DFT results

We ran r²SCAN shifted to the HSE06 gap on Sc$_2$(SO$_3$)$_3$ [P6$_3$/m] and found that its refractive index at long wavelengths is 1.71, its electronic permittivity is 2.93, its refractive index at 589 nm is 1.74, its birefringence at long wavelengths is 0.077, its birefringence at 589 nm is 0.080 and its Abbe number is 40.
We ran r²SCAN+rVV10 shifted to the HSE06 gap on LiTlRuBr$_6$ [P312] and found that its refractive index at long wavelengths is 2.68, its electronic permittivity is 7.16, its refractive index at 589 nm is 2.67, its birefringence at long wavelengths is 0.006, its birefringence at 589 nm is 0.064 and its onset of direct absorption at 1 per μm is 1.05 eV.
When CsRbSrI$_4$ [I4mm] is calculated with r²SCAN shifted to the HSE06 gap with spin–orbit coupling, the refractive index at long wavelengths is 1.74, the electronic permittivity is 3.02, the refractive index at 589 nm is 1.78, the birefringence at long wavelengths is 0.012, the birefringence at 589 nm is 0.013 and the Abbe number is 23.
When SeF [P1] is calculated with r²SCAN+rVV10 shifted to the HSE06 gap, the refractive index at long wavelengths is 2.09, the electronic permittivity is 4.35, the refractive index at 589 nm is 2.26, the birefringence at long wavelengths is 0.438, the birefringence at 589 nm is 0.644 and the Abbe number is 5.9.
We ran r²SCAN+rVV10 shifted to the HSE06 gap on C$_9$H$_{12}$O$_8$Zn [P-1] and found that its refractive index at long wavelengths is 1.70, its electronic permittivity is 2.90, its refractive index at 589 nm is 1.75, its birefringence at long wavelengths is 0.318, its birefringence at 589 nm is 0.359 and its Abbe number is 22.
When (C$_6$H$_8$N$_2$)(C$_6$I$_2$F$_4$) [P-1] is calculated with r²SCAN+rVV10 shifted to the HSE06 gap, the refractive index at long wavelengths is 1.82, the electronic permittivity is 3.30, the refractive index at 589 nm is 1.87, the birefringence at long wavelengths is 0.390, the birefringence at 589 nm is 0.436 and the Abbe number is 22.
We ran r²SCAN+U shifted to the HSE06 gap on BaTmCo$_4$O$_7$ [P1] and found that its refractive index at long wavelengths is 2.07, its electronic permittivity is 4.30, its refractive index at 589 nm is 2.31, its birefringence at long wavelengths is 0.047, its birefringence at 589 nm is 0.165 and its onset of direct absorption at 1 per μm is 2.01 eV.
We ran r²SCAN+rVV10 shifted to the HSE06 gap on NaOsBr$_5$ [C2/c] and found that its refractive index at long wavelengths is 2.47, its electronic permittivity is 6.10, its refractive index at 589 nm is 2.63, its birefringence at long wavelengths is 0.135, its birefringence at 589 nm is 0.481 and its onset of direct absorption at 1 per μm is 1.33 eV.
When Pb$_2$PdO$_6$ [Pnnm] is calculated with r²SCAN shifted to the HSE06 gap, the refractive index at long wavelengths is 2.57, the electronic permittivity is 6.61, the refractive index at 589 nm is 2.84, the birefringence at long wavelengths is 0.216, the birefringence at 589 nm is 0.289 and the onset of direct absorption at 1 per μm is 2.45 eV.
We ran r²SCAN+rVV10 shifted to the HSE06 gap on C$_{16}$H$_{12}$N$_2$O$_3$ [P-1] and found that its refractive index at long wavelengths is 1.89, its electronic permittivity is 3.56, its refractive index at 589 nm is 1.99, its birefringence at long wavelengths is 0.497, its birefringence at 589 nm is 0.605 and its Abbe number is 9.9.
When Cu$_2$Ti$_3$Sb(PO$_4$)$_6$ [R3] is calculated with r²SCAN+U shifted to the HSE06 gap, the refractive index at long wavelengths is 2.00, the electronic permittivity is 3.98, the refractive index at 589 nm is 2.06, the birefringence at long wavelengths is 0.297, the birefringence at 589 nm is 0.564 and the onset of direct absorption at 1 per μm is 1.34 eV.
When NiPdPt$_2$O$_6$ [Cmmm] is calculated with r²SCAN+U shifted to the HSE06 gap, the refractive index at long wavelengths is 2.79, the electronic permittivity is 7.81, the refractive index at 589 nm is 3.06, the birefringence at long wavelengths is 0.124, the birefringence at 589 nm is 0.290 and the onset of direct absorption at 1 per μm is 2.38 eV.